Simulation summary

Within RPBE, a (001) slab of diamond-cubic Ge (Fd-3m, no. 227) (hydrogen-terminated film, 17.3 Å thick) (remark: doubtful: it includes the strain energy of another functional's geometry) is found to have an E$_{surf}$ with the bulk solid and H$_{2}$ molecules as reference states of 0.708 J/m².
A (10-10) slab of 4H-SiC (hydrogen-terminated film, 10.7 Å thick) was studied in PET-OMAD-S (machine-learned potential), where its E$_{surf}$ with the bulk solid and H$_{2}$ molecules as reference states equals -0.029 J/m².